HSE06 predicts that MnCa3N3 (space group No. 12) has a theoretical smallest direct band-gap energy Eg,dir of 0.17 eV.
HSE06 predicts that In2GeTeSe (space group No. 156) has a theoretical smallest direct band-gap energy Eg,dir of 0.47 eV and a theoretical Eg (with SOC) of 0.36 eV.
HSE06 gives Cs2TeO4 (caesium tellurate) (space group No. 62) a theoretical smallest direct band-gap energy Eg,dir of 4.98 eV.
HSEsol predicts that Mg3(PO4)2 (tribasic magnesium phosphate) (space group No. 14) has a theoretical smallest direct band-gap energy Eg,dir of 6.61 eV, a mass density of 3.06 g/cc and an energy above the lowest-energy combination of other phases of 34 meV/atom. Experiment gives Mg3(PO4)2 (monoclinic, P21/c) a density of 2.74 g/cm³.
HSE06 gives BeSiN2 (beryllium silicon nitride) (space group No. 19) a theoretical smallest direct band-gap energy Eg,dir of 7.21 eV.
r2SCAN+rVV10 predicts that Ca15GeSe6S10 (space group No. 229) has a theoretical smallest direct band-gap energy Eg,dir of 2.60 eV.
r2SCAN+rVV10 gives Sc2GeSe4 (space group No. 227) a theoretical smallest direct band-gap energy Eg,dir of 0.93 eV.
HSE06 predicts that Bi3Na3Se4S2 (space group No. 164) has a theoretical smallest direct band-gap energy Eg,dir of 1.64 eV.
HSE06 gives Sn3Zn2CdN6 (space group No. 21) a theoretical smallest direct band-gap energy Eg,dir of 0.82 eV and a theoretical Eg (with SOC) of 0.82 eV.
HSE06 predicts that CsRbSc2O4 (space group P4mm) has a theoretical smallest direct band-gap energy Eg,dir of 5.25 eV.
r²SCAN predicts that PaNaO3 (space group No. 161) has a theoretical smallest direct band-gap energy Eg,dir of 3.54 eV.
HSE06 predicts that AlScSF4 (space group No. 123) has a theoretical smallest direct band-gap energy Eg,dir of 2.21 eV.
HSE06 gives Al2In2CsSb3Te2 (space group No. 115) a theoretical smallest direct band-gap energy Eg,dir of 1.19 eV and a theoretical Eg (with SOC) of 0.95 eV.
r²SCAN predicts that InBeSiN3 (space group No. 9) has a theoretical smallest direct band-gap energy Eg,dir of 3.24 eV.
HSE06 gives Ca4Al2Sb2Se3 (space group R-3m) a theoretical smallest direct band-gap energy Eg,dir of 2.34 eV and a theoretical Eg (with SOC) of 1.18 eV.
HSE06 predicts that rhombohedral Sn2K2O3 has a theoretical smallest direct band-gap energy Eg,dir of 1.64 eV and a theoretical Eg (with SOC) of 1.54 eV.
HSE06 gives VLi2F6 (space group No. 148) a theoretical smallest direct band-gap energy Eg,dir of 3.31 eV.
HSE06 predicts that WTeSe (space group No. 160) has a theoretical smallest direct band-gap energy Eg,dir of 1.78 eV and a theoretical Eg (with SOC) of 1.10 eV.
HSE06 gives Ga2BeGeAs4 (space group No. 121) a theoretical smallest direct band-gap energy Eg,dir of 1.67 eV and a theoretical Eg (with SOC) of 1.23 eV.
r2SCAN+U gives Co3NiO4 (space group No. 221) a theoretical smallest direct band-gap energy Eg,dir of 2.66 eV.
HSE06 gives C12F10 (perfluorobiphenyl) (space group No. 43) a theoretical smallest direct band-gap energy Eg,dir of 4.94 eV.
HSE06 predicts that Na6(BO4)(BO3) (space group P-1) has a theoretical smallest direct band-gap energy Eg,dir of 4.93 eV, a mass density of 2.46 g/cc and an energy above the lowest-energy combination of other phases of 44 meV/atom.
HSE06 predicts that GaAlN2 (space group P3m1) has a theoretical smallest direct band-gap energy Eg,dir of 4.24 eV, a theoretical Eg (with SOC) of 4.23 eV, a mass density of 4.76 g/cc and an energy above the lowest-energy combination of other phases of 8 meV/atom.
HSE06 predicts that pyrochlore V2Lu2O7 (space group No. 227) has a theoretical smallest direct band-gap energy Eg,dir of 2.41 eV, a mass density of 7.74 g/cc and an energy above the lowest-energy combination of other phases of 41 meV/atom.